First-principles data

Q: What does DFT-PBEsol give for an atomically thin sheet of CaTlBr₃?
A: The electron affinity is 2.60 eV.

Task: estimate the SevenNet-0 (machine-learned potential) result for tetragonal TbZrSb (space group I4/mmm).
Answer: average volume per atom 25.7 Å^3/atom

Q: What does DFT-PBEsol give for Mo substituting for Ti (15-fold site) in Ti3SnN (space group Cmcm) (1 in 18)?
A: The electronic DOS in a window of about ±0.4 eV centered on the Fermi energy is 0.635 states/eV per atom.

Q: What does PBEsol+DMFT give for a hexagonal TaFeGe(112̄0) slab (space group P6₃mc) (4.1 Å thick film)?
A: The largest screened d-shell local moment in the paramagnetic phase is 2.160 Bohr magnetons and the largest equal-time local magnetic moment of any d shell is 2.516 Bohr magnetons.

Q: What does HISS give for an orthorhombic Mg₂MnGaN₄(110) slab (space group Pmn2₁) (8.5 Å thick film) (remark: doubtful: it includes the strain energy of another functional's geometry)?
A: The surface energy per unit area is 1.37 J m-2.

Task: estimate the DFT-PBEsol result for an In-on-Sn substitution (In_Sn) (site 2 of 2) in monoclinic ordered Sr₀.₂₅Ca₀.₇₅SnO₃ (space group Pm) (sublattice concentration 1/8).
Answer: energy of substitution 2.57 eV

Task: estimate the DFT-PBEsol result for a monoclinic Ba₂PtPd(010) slab (space group P2₁/m) (4.6 Å thick film).
Answer: surface energy per unit area 0.53 J m-2

Task: estimate the DFT (LDA) result for neutral antisite Se on the In sublattice (Se_In) (next to 4 Se) in tetragonal CuIn₅S₄Se₄ (space group P4̄2m) (28-atom simulation cell) (remark: doubtful).
Answer: total magnetization of the cell 0.325 Bohr magnetons and max. atomic spin moment m_s 0.090 Bohr magnetons